Calculated properties

Formula	Space group	Case	Functional	Work function [eV]
ZrIr₂Zn(110) surface	#225	-	r2SCAN	4.46
Y₂BiO(110) surface	#129	-	r2SCAN	2.69
L21 Pd₂TiSn(331) surface	-	-	r2SCAN	4.52
LiSiB	F-43m	(110) surface	r2SCAN	3.59
Hf₂TaW₃(112̄0) surface	#194	-	r2SCAN	3.87
Pt3Ga2Si4	Pmmn	(021) surface	r2SCAN	4.81
Zr₄Ge₅As(010) surface	#63	-	r2SCAN	5.05
Lu₂OsAl₃(011̄2) surface	#166	-	r2SCAN	3.90
HfN₂(0001) surface	#166	-	r2SCAN	6.65
Nb₂VAl(110) surface	#225	-	r2SCAN+rVV10	4.47
FeNiSi₄(112) surface	#123	non-spin-polarized	r2SCAN	4.83
ZrW₂B₃(041) surface	#63	-	r2SCAN	4.03
CaYPt(001) surface	#62	-	r2SCAN	2.87
CsC5	C2/c	(10-1) surface	r2SCAN+rVV10	2.33
Y₂RhAs₂(101̄4) surface	#194	-	r2SCAN	3.52
TiAl₂Ge(112) surface	#139	-	LDA	4.45
BaCu₂P₄(013) surface	#70	-	r2SCAN	3.63
TaPt₃(010) surface	#59	-	r2SCAN	5.11
ScNi4Si	Cmmm	(201) surface, no spin	r2SCAN	4.55
Pd2Cu	P-3m1	(0001) surface	r2SCAN	5.21
RhIn₂Ga(111) surface	#136	-	r2SCAN+rVV10	4.26
PrSiC₆(0001) surface	#191	-	r2SCAN+D4	3.24
Ti₃Sb(011) surface	#67	-	r2SCAN	3.91
TaW₄Pt₇(101̄) surface	#5	-	r2SCAN	5.14